Computed values

Compound; Space group; Case; Functional; Remark; Energy of formation [eV]
β-CdH2O2; -; neutral H monovacancy (V_{H}), 30-atom cell, μi = μi(pure element); DFT-LDA; doubtful: it includes the strain energy of another functional's geometry; 3.1
Ga3InS4; P3m1; neutral S monovacancy (V_{S}) (site 2 of 4), 32-atom cell, μi = μi(pure element); PBE+D3(BJ); -; 3.2